formula, symmetry, theory, energy of formation [eV per atom]
SrCaCdBi2, Cmc21, r2SCAN+rVV10, -0.8
Na2UTaO6, P4mm, r2SCAN+U, -3.0